{"compound": "O vacancy in the interface region of SiO₂ on Si(001), model 2", "system": "2.5 Å from interface 1 in a-SiO₂, coordinated by 2 Si", "method": "r2SCAN", "remark": "one site in one model; one charge is only metastable; the same calculation in HSE06 missed its lab check", "thermodynamic transition level ε(+2/+1) relative to the Si valence band maximum [eV]": -0.76, "thermodynamic transition level ε(+2/0) relative to the Si valence band maximum [eV]": -1.56, "thermodynamic transition level ε(+1/0) relative to the Si valence band maximum [eV]": -2.37}